Simulation summary

Compound, Space group, System, Method, Remark, Result
gaseous MoMeF3, -, name: trifluoro(methyl)molybdenum, binary-encounter-Bethe (BEB) theory on Hartree-Fock orbitals with an ωB97M-V threshold, not checked against measurements; Hartree-Fock's electronic state may differ from DFT's, ⟨σ_ion v⟩ for Maxwellian electrons at kT_e = 2 eV 1.4e-16 m³/s; ⟨σ_ion v⟩ for Maxwellian electrons at kT_e = 3 eV 1.1e-15 m³/s; ⟨σ_ion v⟩ for Maxwellian electrons at kT_e = 5 eV 8.2e-15 m³/s; ⟨σ_ion v⟩ for Maxwellian electrons at kT_e = 10 eV 5e-14 m³/s
amorphous In-Ga-Zn oxide (In:Ga:Zn = 5:1:6), -, "O atom (neighbours Zn at 2.00 Å (which has 4 O), In at 2.10 Å (5 O), In at 2.11 Å (6 O), Zn at 2.13 Å (4 O); 2.59 Å from the defect) at an O vacancy (charge 0; the missing O was bonded to 2 In and 2 Zn; nearest metals In at 1.4 Å, Zn at 2.2 Å, Zn at 2.6 Å, Zn at 2.6 Å and In at 2.7 Å), 1 eV broadening, energy scale calibrated to ZnO's measured peak", LAK with a full core hole on r2SCAN geometries, not checked against measurements; a learned potential made the glass, O K-edge XAS peak cross-section (1st of 3 peaks) 1.02 Mb; O K-edge XAS peak cross-section (peak 2 of 3) 0.68 Mb; O K-edge absorption cross section at the 3rd of 3 peaks 0.46 Mb
gas-phase dissociative ionization e⁻ + CF2=CFCH=CH2 → CH2CHCCF2⁺ + F + 2 e⁻, -, "parent molecule: 1,1,2-trifluoro-1,3-butadiene", r2SCAN-D4//ωB97X-D3(BJ), -, thermodynamic threshold energy at 0 K 13.38 eV
interstitial H near the a-HfO2/a-InGaZnO4 interface, -, "1.7 Å from interface 1 in a-HfO2, bonded to 1 O for q = +1 and to 1 O for q = -1", TASK, one site in one model; shallow levels aren't counted, lowest-formation-energy charge state across the whole amorphous InGaZnO4 band gap 1 e
C, Fd-3m, "under a constant hydrostatic pressure of 4 GPa, in tension along [100], other stresses relaxed, stress and strain counted from the hydrostatic state", r²SCAN, not checked against measurements; approximate; only a few wavevectors were tested, elastic-instability-limited theoretical strength (true stress) 216.7 GPa; relative elongation ΔL/L_0 at the first loss of stability 32.0 %
clean tungsten (110) surface, -, "reaction SiMe2(nOct)(NMe2) → C12H28NSi* + H* (by C-H scission; SiMe2(nOct)(NMe2) = (dimethylamino)dimethyl(octyl)silane), cell footprint 1.48 nm², gas pressure set to 10 Pa", transition-state theory on r2SCAN+rVV10, this method missed its lab check on sticking probabilities; crowded by its periodic images, "base-10 logarithm of the per-site net rate in s⁻¹ at 150 °C, assuming no competing reactions 4.2; base-10 logarithm of the per-site net rate in s⁻¹ at 250 °C, assuming no competing reactions 4.2; base-10 logarithm of the per-site net rate in s⁻¹ at 350 °C, assuming no competing reactions 4.2; base-10 logarithm of the per-site net rate in s⁻¹ at 450 °C, assuming no competing reactions 4.1"
thermal ALD of Rh on Rh(111) using RhH(CO)4 and H2O, -, "doses: 10 Pa for 2 s then 100 Pa for 10 s, with 5 s purges", a mean-field microkinetic model on r2SCAN+rVV10//rev-vdW-DF2 (worse than guessing on published processes), "this model missed its lab check; the model has no sink for the precursor's carbon, so any that stays limits growth; no sign that the precursor is stable; the slab's lower magnetic state isn't used; near this end, growth that counts as self-limited may still rise with the dose", upper temperature limit of the ALD window (scanned from 50 to 400 °C) 100 °C
"dangling bond on a Ga atom back-bonded to two As and one O, near the interface between Al2O3 and GaAs(001) terminated by Ga", -, "bottom cation-terminated (001) GaAs/Al2O3 interface #2, site 0.5 Å into GaAs", TASK, one site in one model; shallow levels aren't counted, "q(E_F = E_VBM), GaAs 1 e; stable charge state at the CBM of GaAs -1 e"
SiCl3N(CH3)2(ads) on Mo3Si(110) with Si termination, -, -, rev-vdW-DF2, "this method missed its lab check on binding energies; an adsorbed state has a lower form, perhaps behind a barrier", harmonic Gibbs free energy of adsorption at 10 Pa and 200 °C 0.56 eV; harmonic Gibbs free energy of adsorption at 10 Pa and 300 °C 0.83 eV; harmonic Gibbs free energy of adsorption at 10 Pa and 400 °C 1.10 eV
"O/TiN(111) (1 ML in bulk-continuation N sites, 1/3 of the O present as OH)", -, "C atom (in C4H8O; bonded to H, C and O, and to O of the surface) of reacted butanal (turned into C4H9O2 (with OH from the slab, on Ti)), adsorption density 1.08 nm⁻²", RPBE ΔSCF on r2SCAN+rVV10 geometries, not checked against measurements; an idealized termination; other products may be lower, "core-level C 1s binding-energy shift (relative to C bonded to H, O and C in gaseous butanal, after adding the adsorbate-free surface's work function) -2.66 eV"
zinc-blende SiC, -, "missing Si atom, 3C polytype, charge -1, spin 3/2, about Td symmetry, nucleus: Si with 4 C at 1.88 to 1.89 Å, 4.65 Å from the atom with the most spin, mean of 12 alike", HSE06, -, Voronoi spin population of the atom 0.004 electrons; p-projected spin magnetization within the atom's PAW sphere 0.002 electrons; integrated d spin density inside the atomic PAW sphere 0.001 electrons
the gas-phase dissociative electron attachment e⁻ + TiCl(OMe)2 → Ti(OMe)2 + Cl⁻, -, -, CCSD(T)//ωB97X-D3(BJ), not checked against measurements, thermodynamic threshold energy at 0 K 1.48 eV
gas-phase dissociative ionization e⁻ + Zn(CH2SiMe3)Cl → ZnCl + CH2SiMe3⁺ (rearranged) + 2 e⁻, -, -, B2GP-PLYP-D3(BJ)//ωB97X-D3(BJ), not checked against measurements, thermodynamic threshold energy at 0 K 9.68 eV
rock-salt ZrN, -, Cr-on-Zr substitution, r²SCAN, not checked against measurements, "principal value of the isotropic elastic dipole tensor, P (positive = expansive) -8.2 eV"
clean molybdenum (110) surface, -, "tricarbonyl(cycloheptatriene)molybdenum adsorbed on a full inhibitor layer of acetylacetone (enol) (bound by Hacac → C5H7O2* + ½ H2; 3.3 per nm²), surface cell area 1.54 nm²", r2SCAN+rVV10, not checked against measurements, "adsorption energy of the intact molecule, negative when bound -0.68 eV"
α-PbO2-type TiO2 with 2 Ga for Ti and 1 Mo for Ti in 8 formula units, -, "lowest arrangement found, stress-free", r2SCAN+rVV10, this method missed its lab check; these methods wrongly put other TiO2 phases below rutile; the α-PbO2-type cell's phonons weren't tested, energy with the rutile phase taken as zero -42.7 meV per formula unit